Within r2SCAN+rVV10, an unsupported (101) nanosheet comprising 8 cationic layers of orthorhombic Pca21-Hf₀.₅Zr₀.₅O₂ (polar axis c, Hf and Zr in alternate planes, at +3% biaxial strain, with 1 × (OH⁻ added on the positive face and H⁺ added on the negative face) per 39 Å² cell) (remark: not checked against measurements) is found to have a ⟨d_bond⟩ in cation layer 1 from the P+ face of 2.097 Å, a ⟨d_bond⟩ in cation layer 2 from the P+ face of 2.127 Å, a ⟨d_bond⟩ in cation layer 3 from the P+ face of 2.152 Å, a ⟨d_bond⟩ in cation layer 4 from the P+ face of 2.152 Å, a ⟨d_bond⟩ in cation layer 5 from the P+ face of 2.155 Å and a ⟨d_bond⟩ in cation layer 6 from the P+ face of 2.149 Å.
Within r2SCAN+rVV10, a Pbcn ZrO₂ (100) slab in vacuum (6 cation layers) (orientation referred to a 5.0 Å × 5.6 Å × 5.2 Å cell, in-plane strain ε_xx = ε_yy = +3%, uncovered faces) (remark: not checked against measurements; the Pbcn crystal isn't quite a minimum) is found to have an average bond length d_avg in cation layer 1 from the surface (mean of both sides of the slab) of 2.024 Å, an average bond length d_avg in cation layer 2 from the surface (mean of both sides of the slab) of 2.103 Å and an average bond length d_avg in cation layer 3 from the surface (mean of both sides of the slab) of 2.104 Å.
Within r2SCAN+rVV10, a free-standing (100) film of 6 cation layers cut from antipolar orthorhombic (Pbca) HfO2 (indexed on a 10.0 × 5.2 × 5.0 Å cell, with 1 × (O replaced by 2 Cl) on each face per 26 Å² cell) (remark: not checked against measurements) is found to have an average bond length d_avg in cation layer 1 from the surface (mean of both sides of the slab) of 2.202 Å, an average bond length d_avg in cation layer 2 from the surface (mean of both sides of the slab) of 2.133 Å and an average bond length d_avg in cation layer 3 from the surface (mean of both sides of the slab) of 2.132 Å.